Computed values

According to r2SCAN+rVV10, a (100)-oriented surface of Sb₂TeS₂ in C2/m has a surface energy of 0.18 J/m².
At the r²SCAN level, a (11-20)-oriented surface of CaPt₂Si in P6₂22 shows a surface energy of 1.37 J/m².
According to r²SCAN, a (311)-oriented surface of Sr₄Nb₅O₁₅ in C2/m has a surface energy of 1.33 J/m².
According to r²SCAN, a (116)-oriented surface of CaCo₂Ge₂ in I4/mmm has a surface energy of 1.26 J/m².
According to r2SCAN+rVV10, the (110) surface of InTeS in P21/c has a surface energy of 0.45 J/m².
According to r2SCAN+rVV10, the (11-20) surface of Cs3OBr in P63/mmc has a surface energy of 0.21 J/m².
According to r²SCAN, a (20-1)-oriented surface of Sc₂Mn₃Al in C2 has a surface energy of 1.62 J/m².
At the r²SCAN level, a (001)-oriented surface of Na₂ZrGe₂O₇ in P-1 shows a surface energy of 0.99 J/m².
According to r²SCAN, a (20-21)-oriented surface of TaRu₃ in P-6m2 has a surface energy of 2.66 J/m².
At the r²SCAN level, a (10-17)-oriented surface of Zr₂FeCo₃ in R-3m shows a surface energy of 2.35 J/m².
At the r²SCAN level, a (010)-oriented surface of TiSnSb in Fddd shows a surface energy of 0.97 J/m².
According to r2SCAN+rVV10, a (310)-oriented surface of ordered Hg₀.₂Cd₀.₈S in I-4 has a surface energy of 0.65 J/m².